crystal	symmetry	functional	result
YZrAsS	R3m, rhombohedral	DFT-PBEsol	V/N 20.1 Å³ per atom
CsSe3S3	C2/c, monoclinic	hybrid DFT (HSE06)	calculated band-gap energy 2.10 eV